First-principles data

- AgNCO (P21/m), As substituting for N, 1 in 8: r2SCAN (remark: doubtful: it includes the strain energy of another functional's geometry) substitution energy 1.30 eV